DFT results

When Mo4S5Se3 (P3m1, no. 156) (ε_biax = +1% in the (0001) plane) is calculated with rev-vdW-DF2, the strain normal to the (0001) plane is -0.496 %.

We ran PBEsol on Al2AsSb (P3m1, no. 156) (ε_biax = -2% in the (0001) plane) and found that its strain normal to the (0001) plane is 1.015 %.

We ran PBE+D3(BJ) on Al2SeS (P-6m2) (+0.8% biaxial strain in the (0001) plane) and found that its strain normal to the (0001) plane is -0.427 %.

When B2GeO6Pb (R-3, no. 148) (ε_biax = +3% in the (0001) plane) is calculated with PBEsol, the strain normal to the (0001) plane is -3.977 %.

When zinc gallium indium oxide (Zn2GaIn3O8) (R-3m, no. 166) (ε_biax = -2.4% in the (0001) plane) is calculated with r2SCAN, the strain normal to the (0001) plane is 1.901 %.

When SSe3SnZr (P3m1, no. 156) (ε_biax = +2% in the (0001) plane) is calculated with PBE+D3(BJ), the strain normal to the (0001) plane is -1.253 %.

When HgMg2SeTe2 (P3m1, no. 156) (ε_biax = +1.2% in the (0001) plane) is calculated with PBEsol, the strain normal to the (0001) plane is -1.040 %.

We ran LDA on lithium iron nickel oxide (Li2FeNi3O8) (R-3m, no. 166) (ε_biax = +1.5% in the (0001) plane) and found that its strain normal to the (0001) plane is -1.116 %.

When Ti2Sn intermetallic (P63/mmc, no. 194) (ε_biax = +0.5% in the (0001) plane) is calculated with PBEsol, the strain normal to the (0001) plane is -0.170 %.

When TiO2 (titanium dioxide) (P3121, no. 152) (ε_biax = +2% in the (0001) plane) is calculated with PBEsol, the strain normal to the (0001) plane is -2.653 %.

We ran PBEsol on C8NbSi7 (P3m1, no. 156) (ε_biax = -1.5% in the (0001) plane) and found that its strain normal to the (0001) plane is 0.421 %.

We ran r2SCAN on lutetium yttrium scandium oxide (Lu2YSc3O9) (P3m1, no. 156) (ε_biax = -3% in the (0001) plane) and found that its strain normal to the (0001) plane is 3.631 %.

We ran PBEsol on epsilon-tantalum nitride (P-62m, no. 189) (ε_biax = +3% in the (0001) plane) and found that its strain normal to the (0001) plane is -1.298 %.

When titanium chromium carbide (Ti4CrC5) (R-3m, no. 166) (ε_biax = -1% in the (0001) plane) is calculated with PBE, the strain normal to the (0001) plane is 0.588 %.

We ran PBE on cadmium manganese telluride (CdMn3Te4) (R3m, no. 160) (ε_biax = +2.4% in the (0001) plane) and found that its strain normal to the (0001) plane is -2.174 %.

When AlB2N3 (P63mc) (+0.5% biaxial strain in the (0001) plane) is calculated with LDA, the strain normal to the (0001) plane is -0.123 %.

When gallium aluminum phosphide (GaAlP2) (R3m, no. 160) (ε_biax = +3.6% in the (0001) plane) is calculated with PBEsol, the strain normal to the (0001) plane is -1.718 %.

When α-Al2O3 (R-3c) (-3.6% biaxial strain in the (0001) plane) is calculated with PBE, the strain normal to the (0001) plane is 1.772 %.

When Nb3V3Sn2 intermetallic (R32, no. 155) (ε_biax = -0.8% in the (0001) plane) is calculated with LDA, the strain normal to the (0001) plane is 1.028 %.

When Bi2Ge3Te6 (R3m, no. 160) (ε_biax = +0.8% in the (0001) plane) is calculated with rev-vdW-DF2, the strain normal to the (0001) plane is -0.790 %.

When Ge2SbScTe5 (P3m1, no. 156) (ε_biax = +1.2% in the (0001) plane) is calculated with rev-vdW-DF2, the strain normal to the (0001) plane is -0.961 %.

When Bi2ITe (R-3m, no. 166) (ε_biax = -2.4% in the (0001) plane) is calculated with PBE+D3(BJ), the strain normal to the (0001) plane is 3.000 %.

We ran PBEsol on LaPrCl6 (P-6) (+2.4% biaxial strain in the (0001) plane) and found that its strain normal to the (0001) plane is -1.972 %.

We ran PBE on AuGe2SbTe5 (P3m1, no. 156) (ε_biax = +2% in the (0001) plane) and found that its strain normal to the (0001) plane is -3.039 %.